Computed values

superlattice of alternating (110) layers of perovskite CaTiO₃ and CaHfO₃, repeat unit of 1 then 1 cation planes, zero applied stress, space group P21/c, axes a ≤ b of the pseudocubic cell by LDA (remark: not checked against measurements) => unit cell parameter a 3.846 Å, unit cell parameter b 3.848 Å, lattice parameter c 3.903 Å, volume per formula unit 57.74 Å^3, avg. ∠M–X–M (X = anion linking MX₆ octahedra) 147.8 degrees, maximum deviation from 90° of the angles between lattice vectors 1.7 degrees